DFT results

PBEsol run on Eu2RuH6 (Fm-3m) finished: energy to lift an f electron into the empty bands, in the Hubbard-I limit = 1.3 eV
PBEsol run on CsRbSmYS4 (Pmma) finished: energy to lift an f electron into the empty bands, in the Hubbard-I limit = 6.6 eV